Crystal; Symmetry; System; Functional; Remark; Result
Ru(0001)-p(2×2)-O (θ = 1/4, hcp sites); -; "O atom (bonded to C, and to 2 Ru of the surface; accepting an H bond from O) of intact adsorbed hexafluoroacetylacetone (enol), coverage 0.99 × 10¹⁴ cm⁻²"; r2SCAN+rVV10; -; "bonded O–C distance 1.40 Å; d_min(O_ads–Ru_surf) 2.15 Å; longest adsorbate–surface O–Ru bond 2.25 Å; H···A distance as acceptor A in O–H···A 1.91 Å; height relative to the topmost heavy atom of the surface before adsorption 0.7 Å"
(101)-oriented α-cristobalite SiO₂ with a single-silanol surface concentration of 4.9 × 10¹⁴ cm⁻²; -; "O atom (in C13H17HfO4; bonded to C and O; one of 2 alike) of the adsorbed product of the step O-Hf(MeCp)2(OMe)* + O3 → O-Hf(MeCp)(OMe)(MeCpO3)* (earlier: Hf(MeCp)2Me(OMe) binds at O-H and loses Me as CH4), coverage 0.61 × 10¹⁴ cm⁻²"; r2SCAN+rVV10; the product may have lower forms; "bonded O–C distance 1.44 Å; d_O-O 1.45 Å; height relative to the topmost heavy atom of the surface before adsorption 1.0 Å"
Cl-covered Si(100)-p(2×1) with all dimers doubly occupied (one Cl per dimer Si); -; "O atom (in C4H10AlO; bonded to C and Al) of reacted AlMe2(OiPr) (split into C4H10AlClO (with Cl from the slab, with no bond to the surface) and CH3 (on Si)), coverage 0.85 × 10¹⁴ cm⁻²"; r2SCAN+rVV10; other products may be lower; "bonded O–C distance 1.42 Å; bonded O–Al distance 1.68 Å; height relative to the topmost heavy atom of the surface before adsorption 2.9 Å"
pristine tungsten (110) substrate; -; O atom (bonded to C, and to 2 W of the surface) of intact adsorbed HCOOH, coverage 0.88 × 10¹⁴ cm⁻²; r2SCAN+rVV10; -; "bonded O–C distance 1.44 Å; d_min(O_ads–W_surf) 2.11 Å; longest adsorbate–surface O–W bond 2.17 Å; height relative to the topmost heavy atom of the surface before adsorption 1.6 Å"
4H-SiC; -; interstitial oxygen atom next to an arsenic substitutional on silicon, 4H structure, charge state +1, defect point group C1; DFT (r2SCAN); -; "d(O–C) at the defect 1.381 Å; net spin magnetic moment 0 μ_B"
HfO₂ (amorphous, 6.7 surface OH per nm²); -; O atom (bonded to C, and to Hf of the surface) of intact adsorbed EtCOOH, coverage 0.84 × 10¹⁴ cm⁻²; r2SCAN+rVV10; one small patch, and a learned potential made the glass; "bonded O–C distance 1.23 Å; bond length between adsorbate O and surface Hf 2.34 Å; height relative to the topmost heavy atom of the surface before adsorption -1.4 Å"
β-Si₃N₄; P6₃/m; interstitial oxygen atom next to a carbon substitutional on nitrogen, defect charge +1, Cs point symmetry; PBEsol at r2SCAN's lattice; -; d(O–C) at the defect 1.246 Å
clean TiN(100) slab; -; "O atom (in C3H5O2; bonded to C, and to Ti of the surface; one of 2 alike) of reacted EtCOOH (split into C3H5O2 (on Ti) and H (on Ti)), coverage 0.86 × 10¹⁴ cm⁻²"; r2SCAN+rVV10; other products may be lower; "bonded O–C distance 1.27 Å; bond length between adsorbate O and surface Ti 2.06 Å; height relative to the topmost heavy atom of the surface before adsorption 2.0 Å"
InGaZnO₄ (amorphous, bare surface); -; O atom (bonded to C and Si, and to Zn of the surface) of intact adsorbed Si(OEt)4, coverage 0.86 × 10¹⁴ cm⁻²; r2SCAN+rVV10; "one small patch, and a learned potential made the glass; at best metastable, as a reacted form is lower"; "bonded O–C distance 1.46 Å; bonded O–Si distance 1.75 Å; bond length between adsorbate O and surface Zn 2.04 Å; height relative to the topmost heavy atom of the surface before adsorption 0.3 Å"
clean C54-TiSi₂(001); -; "O atom (bonded to C, and to Ti of the surface; one of 2 alike) of intact adsorbed W(CO)6, coverage 0.64 × 10¹⁴ cm⁻²"; r2SCAN+rVV10; "the thin slab distorts; the surface is metastable, as it has a lower form; at best metastable, as a reacted form is lower"; "bonded O–C distance 1.40 Å; bond length between adsorbate O and surface Ti 1.89 Å; height relative to the topmost heavy atom of the surface before adsorption 1.8 Å"
Mo(110) slab with a p(2×1) array of O adatoms in threefold-coordinated hollows (½ monolayer); -; "O atom (in C5H7O2; bonded to C, and to 3 Mo of the surface; one of 2 alike) of reacted acetylacetone (enol) (split into C5H7O2 (on Mo) and H (on Mo)), coverage 0.89 × 10¹⁴ cm⁻²"; r2SCAN+rVV10; other products may be lower; "bonded O–C distance 1.31 Å; d_min(O_ads–Mo_surf) 2.17 Å; longest adsorbate–surface O–Mo bond 2.57 Å; height relative to the topmost heavy atom of the surface before adsorption 0.5 Å"
pristine rhodium (111) substrate; -; O atom (bonded to C and Si, and to Rh of the surface) of intact adsorbed SiMe3(OMe), coverage 1.01 × 10¹⁴ cm⁻²; r2SCAN+rVV10; -; "bonded O–C distance 1.43 Å; bonded O–Si distance 1.70 Å; bond length between adsorbate O and surface Rh 2.31 Å; height relative to the topmost heavy atom of the surface before adsorption 2.4 Å"
Si0.5Ge0.5(100)-(2×1), with one H on each dimer atom; -; "O atom (in CH3O2; bonded to C, and to Si of the surface) of reacted HCOOH (turned into CH3O2 (with H from the slab, on Si)), coverage 0.82 per nm²"; r2SCAN+rVV10; "one random arrangement of the alloy; other products may be lower"; "bonded O–C distance 1.42 Å; bond length between adsorbate O and surface Si 1.65 Å; height relative to the topmost heavy atom of the surface before adsorption 1.4 Å"
pristine cobalt (0001) substrate; -; O atom (bonded to C, and to 2 Co of the surface) of intact adsorbed acetic acid, coverage 1.19 × 10¹⁴ cm⁻²; r2SCAN+rVV10; -; "bonded O–C distance 1.25 Å; d_min(O_ads–Co_surf) 2.06 Å; longest adsorbate–surface O–Co bond 2.15 Å; height relative to the topmost heavy atom of the surface before adsorption 1.7 Å"
pristine NiSi(010) in the Pnma setting with b as the smallest lattice parameter; -; "O atom (in CO; bonded to C) of reacted Mo(CO)6 (split into C5MoO5 (on Ni and Si) and CO (on Ni)), coverage 0.89 × 10¹⁴ cm⁻²"; r2SCAN+rVV10; "the thin slab distorts; the surface is metastable, as it has a lower form; other products may be lower"; "bonded O–C distance 1.14 Å; height relative to the topmost heavy atom of the surface before adsorption 3.1 Å"
clean α-Al₂O₃(0001) slab; -; "O atom (bonded to C, and to Al of the surface; one of 3 alike) of intact adsorbed W(CO)6, coverage 0.73 × 10¹⁴ cm⁻²"; r2SCAN+rVV10; -; "bonded O–C distance 1.15 Å; bond length between adsorbate O and surface Al 2.11 Å; height relative to the topmost heavy atom of the surface before adsorption 2.2 Å"